We ran PBEsol on Pt4Ni5 (I4/mmm) and found that its near-Fermi-level density of states (DOS, window half-width ≈ 0.4 eV) is 1.514 states/eV per atom, its spin polarisation near the Fermi level is -40.94 % and its highest spin moment of any atom is 0.758 μ_B. We ran PBEsol on S substituting for N in Ti3TaN (Pm-3m) (1 in 8) and found that its near-Fermi-level density of states (DOS, window half-width ≈ 0.4 eV) is 0.671 states/eV per atom. We ran PBEsol on Pt9ZnSn2 (P4/mmm) and found that its near-Fermi-level density of states (DOS, window half-width ≈ 0.4 eV) is 0.533 states/eV per atom. We ran PBEsol+SOC on the neutral Al vacancy in Al3MnBa (Pm-3m) (40-atom simulation cell) and found that its near-Fermi-level density of states (DOS, window half-width ≈ 0.4 eV) is 0.494 states/eV per atom and its largest orbital moment magnitude on any atom is 0.023 μ_B. When Co6Ni5 (P-1) is calculated with PBEsol, the near-Fermi-level density of states (DOS, window half-width ≈ 0.4 eV) is 1.139 states/eV per atom, the spin polarisation near the Fermi level is -63.37 % and the highest spin moment of any atom is 1.700 μ_B. When substitutional Al on the Ge site (10-fold site) in Ti3HfGe2Si6 (C2) (substituted fraction x = 1/6) is calculated with r2SCAN, the near-Fermi-level density of states (DOS, window half-width ≈ 0.4 eV) is 0.351 states/eV per atom. We ran r²SCAN+rVV10 on Al2MnV (P4/mmm) and found that its near-Fermi-level density of states (DOS, window half-width ≈ 0.4 eV) is 0.572 states/eV per atom, its spin polarisation near the Fermi level is -20.55 % and its highest spin moment of any atom is 3.164 μ_B. When Ni12FeMn3 (Cmmm) is calculated with HSE06, the near-Fermi-level density of states (DOS, window half-width ≈ 0.4 eV) is 0.222 states/eV per atom, the spin polarisation near the Fermi level is -10.59 % and the highest spin moment of any atom is 3.892 μ_B. When Pt2NiAl3 (P-4m2) is calculated with PBEsol, the near-Fermi-level density of states (DOS, window half-width ≈ 0.4 eV) is 0.507 states/eV per atom. When InPdSr (Pnma) is calculated with r2SCAN, the near-Fermi-level density of states (DOS, window half-width ≈ 0.4 eV) is 0.496 states/eV per atom. We ran N12 on TaSe2 (Cm) and found that its near-Fermi-level density of states (DOS, window half-width ≈ 0.4 eV) is 0.650 states/eV per atom. When substitutional Tl on the In site in AlInLa (Pnma) (with 25% thallium) is calculated with mBEEF, the near-Fermi-level density of states (DOS, window half-width ≈ 0.4 eV) is 0.644 states/eV per atom. When substitutional Ti on the vanadium site (8-fold site) in Ag2V3 (I4/mmm) (substituted fraction x = 1/15) is calculated with HISS, the near-Fermi-level density of states (DOS, window half-width ≈ 0.4 eV) is 0.557 states/eV per atom. We ran rVV10 on substitutional Sc on the Ti site in TiZrSe4 (P2/m) (substituted fraction x = 1/4) and found that its near-Fermi-level density of states (DOS, window half-width ≈ 0.4 eV) is 0.226 states/eV per atom. When La2Ir3PdAl4 (P-4m2) is calculated with HSE06, the near-Fermi-level density of states (DOS, window half-width ≈ 0.4 eV) is 0.501 states/eV per atom. We ran r2SCAN on Ta4ScV7 (C2221) (middle pair) (remark: doubtful: the average over energy may be far from the value at the Fermi level itself, and can even change the other way) and found that its near-Fermi-level density of states (DOS, window half-width ≈ 0.4 eV) is 1.166 states/eV per atom. We ran WC on Li substituting for Pd in Y3Pd2Zn (P4/mmm) (1 in 8) and found that its near-Fermi-level density of states (DOS, window half-width ≈ 0.4 eV) is 0.717 states/eV per atom. We ran AM05 on BiV5Zr6C2 (R3m) (pair in the far arrangement) and found that its near-Fermi-level density of states (DOS, window half-width ≈ 0.4 eV) is 1.191 states/eV per atom. We ran HSE06 on Ni substituting for Zn in Ir3ZnGa2 (P4/mmm) (1 in 4) and found that its near-Fermi-level density of states (DOS, window half-width ≈ 0.4 eV) is 0.160 states/eV per atom, its spin polarisation near the Fermi level is 0.59 %, its M_tot per cell is 1.651 μ_B and its highest spin moment of any atom is 1.333 μ_B. We ran r²SCAN+rVV10 on NbHf3S8 (P-3m1) and found that its near-Fermi-level density of states (DOS, window half-width ≈ 0.4 eV) is 0.204 states/eV per atom. When Ag9Zn2Al (P4/mmm) is calculated with r²SCAN-L, the near-Fermi-level density of states (DOS, window half-width ≈ 0.4 eV) is 0.297 states/eV per atom. When substitutional In on the Al site in AlPd2La5 (Fmmm) (substituted fraction x = 1/4) is calculated with PBEsol, the near-Fermi-level density of states (DOS, window half-width ≈ 0.4 eV) is 1.188 states/eV per atom. We ran r2SCAN on BiCu6SbTe8 (Amm2) and found that its near-Fermi-level density of states (DOS, window half-width ≈ 0.4 eV) is 0.445 states/eV per atom and its ΔH_mix relative to Cu3BiTe4 (I-42m) and Cu3SbTe4 (I-42m) is 0.679 meV atom⁻¹. We ran r²SCAN+SOC on Sc3AsTe (P21/m) and found that its near-Fermi-level density of states (DOS, window half-width ≈ 0.4 eV) is 0.749 states/eV per atom.